First-principles data

| crystal | system | theory | remark | result |
|---|---|---|---|---|
| breaking of the Al-O bond in a cluster model of Al2O3, AlF2(H2O)-OAl(OH)2(H2O), by aqueous H2O2 along a pathway that preserves the latter's O-O bond | 3 extra explicit H2O, [etchant] = 1 M, incoming ligand coordinates to the metal first | PBE0-D3(BJ)/SMD//B3LYP-D4 | this method missed its lab check; the change with temperature is unreliable; the metal has fewer neighbors than in many solids, so may react far more easily than its film; the metal may hold too few waters; ωB97M-V's barriers on metals are below measured ones; forms with a further bridge, which can be much lower, were left out | log10 of the Eyring rate per bond in s⁻¹ (80 °C, 1 mol/L of etchant) 5.7 |
| aqueous-phase attack of the NH2O⁻ ion that cleaves the Si–N bond of Si(OH)3-NH2 (a cluster representing silicon nitride) | associative attack at 1 molar etchant, with 3 more water molecules included explicitly | ωB97M-V/C-PCM//B3LYP-D4 | this method missed its lab check; the change with temperature is unreliable; ωB97M-V's Si-N barriers are far below those from measured etch rates | log10 of the Eyring rate per bond in s⁻¹ (80 °C, 1 mol/L of etchant) 6.5 |
| oxidation of the Si–H bond in the SiGeSn cluster model Si(SiH3)(SnH3)(OH)–H by H2O2 in aqueous solution | oxidation by a one-step mechanism, 1 mol dm⁻³ etchant, 3 explicit water molecules added | ωB97M-V/C-PCM//B3LYP-D4 | this method missed its lab check; the change with temperature is unreliable; B3LYP-D4 and ωB97M-V disagree, so the saddle may be misplaced; a lower path may exist; probably too high, as this functional overestimates saddles with a long O-O bond | log10 of the Eyring rate per bond in s⁻¹ (80 °C, 1 mol/L of etchant) -13.0 |
| aqueous oxidation of the Ge-Ge bond of GeH(SiH3)2-GeH3 (a cluster model of SiGe) by HO2⁻ | 3 more waters included explicitly, 1 mol dm⁻³ etchant, oxidation proceeds stepwise | PBE0-D3(BJ)/SMD//B3LYP-D4 | this method missed its lab check; the change with temperature is unreliable; ωB97M-V's barriers for Ge and SiGe are far above those from measured etch rates | log10 of the Eyring rate per bond in s⁻¹ (80 °C, 1 mol/L of etchant) -5.1 |
| SiO2 etching in water (cluster Si(OSiH3)3-OH, Si-O bond broken by 2 HF) | 3 additional explicit water molecules, 1 M preassociated etchant, associative pathway | PBE0-D3(BJ)/SMD//B3LYP-D4 | this method missed its lab check; the change with temperature is unreliable | log10 of the Eyring rate per bond in s⁻¹ (80 °C, 1 mol/L of preassociated etchant) 0.6 |
| the aqueous oxidation of the Ge-Si bond of GeH(SiH3)(OH)-SiH3 (a cluster model of SiGe) by H2O2 | 3 further explicit waters, etchant at 1 mol/L, multistep oxidation | LC-ωPBE-D3(BJ)/SMD//B3LYP-D4 | this method missed its lab check; the change with temperature is unreliable; ωB97M-V's barriers for Ge and SiGe are far above those from measured etch rates | log10 of the Eyring rate per bond in s⁻¹ (80 °C, 1 mol/L of etchant) -6.6 |
| the aqueous cleavage of the Ge-H bond of GeH(GeH3)2-H (a cluster model of germanium) by OH⁻ | 2 further explicit waters, etchant at 1 mol/L, associative path | r²SCAN-D4/SMD//B3LYP-D4 | this method missed its lab check; the change with temperature is unreliable; rough, as its top isn't a saddle; ωB97M-V's barriers for Ge and SiGe are far above those from measured etch rates | log10 of the Eyring rate per bond in s⁻¹ (80 °C, 1 mol/L of etchant) -4.8 |
| cleavage of the Ta–O bond by NH3 in water for the TaO(OH)2-OTaO(OH)2 cluster model of Ta2O5 | 3 extra explicit H2O, [etchant] = 1 M, incoming ligand coordinates to the metal first | LC-ωPBE-D3(BJ)/SMD//B3LYP-D4 | this method missed its lab check; the change with temperature is unreliable; the metal has fewer neighbors than in many solids, so may react far more easily than its film; the metal may hold too few waters; ωB97M-V's barriers on metals are below measured ones; forms with a further bridge, which can be much lower, were left out | log10 of the Eyring rate per bond in s⁻¹ (80 °C, 1 mol/L of etchant) 2.1 |
| aqueous cleavage of the In-O bond of [In(OH)3-OSi(OH)3]⁻ (a cluster model of a silicate of In) by acid hydrolysis with H3O⁺ | hydrolytic pathway, 1 M etchant, 3 added explicit waters | PBE0-D3(BJ)/SMD//B3LYP-D4 | this method missed its lab check; the change with temperature is unreliable; the metal has fewer neighbors than in many solids, so may react far more easily than its film; the metal may hold too few waters; ωB97M-V's barriers on metals are below measured ones; forms with a further bridge, which can be much lower, were left out | log10 of the Eyring rate per bond in s⁻¹ (80 °C, 1 mol/L of etchant) 7.8; log10 of the Eyring rate per bond in s⁻¹ (160 °C, 1 mol/L of etchant) 8.6 |
| the aqueous cleavage of the Si-H bond of Si(SiH3)3-H (a cluster model of silicon) by NH2O⁻ | 3 further explicit waters, etchant at 1 mol/L, associative path | LC-ωPBE-D3(BJ)/SMD//B3LYP-D4 | this method missed its lab check; the change with temperature is unreliable | log10 of the Eyring rate per bond in s⁻¹ (80 °C, 1 mol/L of etchant) -0.6 |
| H3O⁺-promoted hydrolysis of the Si–Cl bond of Si(OH)3-Cl in aqueous acid | associative attack at 1 molar etchant, with 3 more water molecules included explicitly | LC-ωPBE-D3(BJ)/SMD//B3LYP-D4 | this method missed its lab check; the change with temperature is unreliable; probably too high, as the hydronium must stay beside the bond | log10 of the Eyring rate per bond in s⁻¹ (80 °C, 1 mol/L of etchant) 0.7; log10 of the Eyring rate per bond in s⁻¹ (160 °C, 1 mol/L of etchant) 1.0 |
| the aqueous cleavage of the Si-C bond of Si(OH)3-C(SiH3)3 (a cluster model of SiC or SiCO) by HF2⁻ | 3 further explicit waters, etchant at 1 mol/L, associative path | LC-ωPBE-D3(BJ)/SMD//B3LYP-D4 | this method missed its lab check; the change with temperature is unreliable | log10 of the Eyring rate per bond in s⁻¹ (80 °C, 1 mol/L of etchant) -3.8 |
| aqueous oxidation of the Si-H bond of Si(OSiH3)(SiH3)(OH)-H (a cluster model of silicon with oxygen) by HO2⁻ | 3 more waters included explicitly, 1 mol dm⁻³ etchant, oxidation proceeds stepwise | PBE0-D3(BJ)/SMD//B3LYP-D4 | this method missed its lab check; the change with temperature is unreliable | log10 of the Eyring rate per bond in s⁻¹ (80 °C, 1 mol/L of etchant) 5.8 |
| the aqueous cleavage of the Si-N bond of Si(NH2)2(OH)-NHSiH3 (a cluster model of silicon nitride) by water (helped by H2PO4⁻) | 3 further explicit waters, etchant at 1 mol/L, associative path | ωB97M-V/C-PCM//B3LYP-D4 | this method missed its lab check; the change with temperature is unreliable; probably overstates the barrier, as another protonated group would leave first; ωB97M-V's Si-N barriers are far below those from measured etch rates | log10 of the Eyring rate per bond in s⁻¹ (80 °C, 1 mol/L of etchant) 4.9; log10 of the Eyring rate per bond in s⁻¹ (160 °C, 1 mol/L of etchant) 4.7 |
| hydrolysis of the Si-H bond of SiH(GeH3)F-H (SiGe cluster model) in water | neat H₂O, associative path, 3 added explicit H₂O | r²SCAN-D4/SMD//B3LYP-D4 | this method missed its lab check; the change with temperature is unreliable | log10 of the Eyring rate per bond in s⁻¹ (80 °C, in pure water) 3.6; log10 of the Eyring rate per bond in s⁻¹ (160 °C, in pure water) 3.6 |
| the aqueous oxidation of the Si-As bond of Si(OH)3-AsH2 (a cluster model of arsenic-doped silicon) by HO2⁻ | 3 further explicit waters, etchant at 1 mol/L, multistep oxidation | r²SCAN-D4/SMD//B3LYP-D4 | this method missed its lab check; the change with temperature is unreliable | log10 of the Eyring rate per bond in s⁻¹ (80 °C, 1 mol/L of etchant) 7.3 |